Simulation summary

crystal & theory & remark & result \\
\hline
RuO(C$_2$H$_5$)F$_3$* + H* → RuOF$_3$* + C$_2$H$_6$* on Ru(0001) & harmonic transition-state theory on rev-vdW-DF2 & this method missed its lab check on barriers; only an estimate, as no saddle converged & 200 °C forward rate constant per site at unit coverages, log10(k/s⁻¹) -1.4; 300 °C forward rate constant per site at unit coverages, log10(k/s⁻¹) 1.2; 400 °C forward rate constant per site at unit coverages, log10(k/s⁻¹) 3.0; log₁₀(k_−1/s⁻¹), reverse step, per site with θ = 1 for each reacting adsorbate, T = 300 °C 1.6 \\
decomposition of surface-bound NHN to surface-bound N$_2$ and hydrogen adatom on Mo(321) & harmonic transition-state theory on rev-vdW-DF2 & this method missed its lab check on barriers & log10 k$_{fwd}$ (s⁻¹) at 200 °C 7.8; log10 k$_{fwd}$ (s⁻¹) at 300 °C 8.7; log10 k$_{fwd}$ (s⁻¹) at 400 °C 9.4; log₁₀(k_−1/s⁻¹), reverse step, per site with θ = 1 for each reacting adsorbate, T = 300 °C -0.5 \\